{"compound": "In2GaP3", "space_group": "Pmn21, no. 31", "system": "neutral O interstitial defect, 24-atom supercell, referenced to the pure elements", "method": "LAK", "remark": "doubtful: it includes the strain energy of another functional's geometry", "formation energy [eV]": -1.47}
{"compound": "SrY2Sn9", "space_group": "P4/mmm, no. 123", "system": "neutral Sn vacancy (site 4 of 4), 24-atom supercell, referenced to the pure elements", "method": "optB88-vdW", "remark": "doubtful: it includes the strain energy of another functional's geometry", "formation energy [eV]": 0.77}
{"compound": "TiW3", "space_group": "Fm-3m, no. 225", "system": "neutral Ti-on-W antisite defect (next to 8 W), 32-site supercell, μ_W at the W-rich limit", "method": "vdW-DF-cx", "formation energy [eV]": 0.91}
{"compound": "TaWN", "space_group": "P3m1, no. 156", "system": "neutral Ta vacancy, 27-atom supercell, referenced to the pure elements", "method": "PBEsol", "remark": "doubtful", "formation energy [eV]": 0.78}
{"compound": "KNa2BiBr6", "space_group": "R3, no. 146", "system": "neutral interstitial K, 30-atom supercell, referenced to the pure elements", "method": "SCAN+rVV10", "remark": "doubtful: it includes the strain energy of another functional's geometry", "formation energy [eV]": -1.09}
{"compound": "ZrTi2SnS8", "space_group": "P3m1, no. 156", "system": "neutral Sn-on-S antisite defect (site 1 of 8), 36-atom supercell, referenced to the pure elements", "method": "GAM", "remark": "doubtful: it includes the strain energy of another functional's geometry", "formation energy [eV]": 0.56}
{"compound": "MgHg2Te3", "space_group": "P3m1, no. 156", "system": "neutral Mg vacancy (site 1 of 2), 48-atom supercell, referenced to the pure elements", "method": "r2SCAN+D3(BJ)", "remark": "doubtful: it includes the strain energy of another functional's geometry", "formation energy [eV]": 3.72}
{"compound": "YPt2Cu", "space_group": "P4/mmm", "system": "neutral Y-on-Pt antisite, 32-atom cell, from the pure elements", "method": "r2SCAN+SOC", "remark": "doubtful: it includes the strain energy of another functional's geometry", "formation energy [eV]": 2.32}